First-principles data

DFT-r2SCAN predicts that Ag5AuIn2 [Pbam] has a main component V_zz of the EFG tensor at In of -1.35 ×10²¹ V/m², an EFG asymmetry (In) of 0.43, a magnitude of the In quadrupole coupling constant of 25.2 MHz and a highest NQR transition frequency for In of 4.13 MHz. DFT-r2SCAN predicts that Ti6PdGaN2 [Fm-3m] has an unscreened plasma energy of the conduction electrons of 2.32 eV, a lowest plasmon frequency of 14.51 eV, a fraction of incident sunlight absorbed by an opaque specimen of 46 %, a luminous transmittance of a 10 nm thick film of 17 % and an average interband ε₂ between 800 and 2500 nm of 29. r2SCAN+rVV10 gives C6H4Cu2N2S2 [Ama2] (remark: elastically unstable) a mass per unit volume of 2.53 g/cm3. DFT-r2SCAN gives zinc silicate-III a main component V_zz of the EFG tensor at Zn of 2.48 ×10²¹ V/m², an EFG asymmetry (Zn) of 0.65, a magnitude of the Zn quadrupole coupling constant of 7.32 MHz, a highest NQR transition frequency for Zn of 2.05 MHz, a main component V_zz of the EFG tensor at Si of -0.47 ×10²¹ V/m² and an EFG asymmetry (Si) of 0.89. r2SCAN+rVV10 predicts that Cu2MgTe3 [P21/m] has a n(Cu 3d) per atom summed over filled states of 9.8, a barycentre of the filled part of the Cu 3d band referenced to the Fermi energy of -2.70 eV, a n(Te 5s) per atom summed over filled states of 1.9, a barycentre of the filled part of the Te 5s band referenced to the Fermi energy of -11.25 eV, a n(Te 5p) per atom summed over filled states of 4.6 and a barycentre of the filled part of the Te 5p band referenced to the Fermi energy of -2.86 eV. r2SCAN+rVV10 gives TaNiSe5 [Cmcm] a second-order elastic constant C44 of 4.3 GPa, a second-order elastic constant C55 of 37.0 GPa and a second-order elastic constant C66 of 8.6 GPa. DFT-r2SCAN gives ScWN3 [P21/m] a second-order elastic constant C46 of 20.4 GPa. DFT-r2SCAN predicts that Cu2TaGe [P4/mmm] has a calculated VBM–CBM gap of 0.00 eV. DFT-r2SCAN predicts that ScZrPt2 [Amm2] has an average interband ε₂ between 800 and 2500 nm of 44. DFT-r2SCAN gives La6Zn5Ge [Cmmm] a volume-normalized absorption cross section of a small nanosphere in water (400–700 nm) of 19 μm²/μm³ and a volume-normalized absorption cross section of a small nanosphere in water (700–1350 nm) of 4.4 μm²/μm³. DFT-r2SCAN predicts that NiRhCuGe [F-43m] has a density of states at the Fermi energy of 0.65 per eV per atom. DFT-r2SCAN gives CaCoPN [P4/nmm] a resistivity × MFP, worst axis of 37.7 ×10⁻¹⁶ Ω m². r2SCAN+U gives Be3Mn4Ge3O12Se [P-43n] a mean atomic volume of 13.4 Å3/atom. DFT-r2SCAN predicts that Ba2PdGa5 [Cmcm] has a formation energy per atom of -0.53 eV atom⁻¹. DFT-HSE06 gives Rb2HfO2(OH)2 [C2/m] a calculated VBM–CBM gap of 5.49 eV. r2SCAN + SOC gives CsCeF5 [Immm] a hole-band spin splitting of 0.00 meV, a k-linear spin-splitting coefficient of the valence band of 0.00 eV Å, a magnitude of the conduction-band spin splitting of 0.00 meV and a spin-splitting parameter α of the conduction band of 0.00 eV Å. DFT-r2SCAN predicts that YSc3Zn4 [P4/mmm] has a n(Y 4d) per atom summed over filled states of 2.8, a barycentre of the filled part of the Y 4d band referenced to the Fermi energy of -1.85 eV, a n(Sc 3d) per atom summed over filled states of 2.1, a barycentre of the filled part of the Sc 3d band referenced to the Fermi energy of -1.55 eV, a n(Zn 3d) per atom summed over filled states of 9.9 and a barycentre of the filled part of the Zn 3d band referenced to the Fermi energy of -7.23 eV. DFT-r2SCAN gives YHfZr2P4 [P2/m] a second-order elastic constant C11 of 230 GPa, a second-order elastic constant C12 of 65.7 GPa, a second-order elastic constant C13 of 93.7 GPa, a second-order elastic constant C22 of 228 GPa, a second-order elastic constant C23 of 94.2 GPa and a second-order elastic constant C33 of 201 GPa. DFT-r2SCAN gives Ti2PdSn [I4/mmm] a magnitude of the Pd quadrupole coupling constant of 145 MHz, a highest NQR transition frequency for Pd of 43.6 MHz, a main component V_zz of the EFG tensor at Sn of -12.0 ×10²¹ V/m² and an EFG asymmetry (Sn) of 0.00. r2SCAN+U gives Cu9V4O18Cl2 [P-1] a calculated VBM–CBM gap of 1.29 eV. DFT-HSE06 predicts that Cs2CdBr4 [P21/c] has a calculated VBM–CBM gap of 4.60 eV. DFT-r2SCAN gives Ba(NH3)(BH4)2 [Pnma] a shear modulus of 9.3 GPa, an elastic modulus (E) of 23.7 GPa, a Poisson ratio of 0.27, a mass per unit volume of 2.09 g/cm3, an inverse volume compressibility of 16.5 GPa and a universal elastic anisotropy (A_U) of 0.15. DFT-r2SCAN predicts that Mg2Pt3Al2 [R-3m] has a spectral width of the indefinite-permittivity range of 0.00 eV and an average interband ε₂ between 800 and 2500 nm of 20. DFT-r2SCAN predicts that LaMn2Rh3 [P6/mmm] has a magnitude of the Mn quadrupole coupling constant of 48.2 MHz, a highest NQR transition frequency for Mn of 14.5 MHz, a main component V_zz of the EFG tensor at Rh of -7.30 ×10²¹ V/m² and an EFG asymmetry (Rh) of 0.12.